DFT results

Bi2CoCuO6 (Cm); r²SCAN+U+rVV10; volume 14 Å³/atom
La2MgGeO6 (Fdd2); r²SCAN; density 6.63 g/cm³; energy above competing phases 46 meV/atom; cohesive energy 6.11 eV/atom
CoLiSbSc (F-43m); r²SCAN; energy of formation -0.5 eV/atom
GeMnMo (Pnma); r²SCAN; shear modulus 75 GPa; Young's modulus 194 GPa
Sr3WP4 (P63); r²SCAN; energy of formation -0.9 eV/atom
AlN5Sr3W (Cmcm); r²SCAN; net moment 0.0 μB/atom
NdTi5Sb (R3m), no spin; r²SCAN; energy of formation -0.1 eV/atom
selenium monoxide (SeO) (P1); r²SCAN+rVV10; volume 19 Å³/atom
GeMn3Nb3SiZn (P-6); r²SCAN; bulk modulus 146 GPa
MgRu (P4/mmm); r²SCAN; volume 16 Å³/atom
Ag2GeHgTe4 (P-42c); r²SCAN+rVV10; energy of formation -0.1 eV/atom
Ge2LiP3 (Cmc21); HSE06; net moment 0.0 μB/atom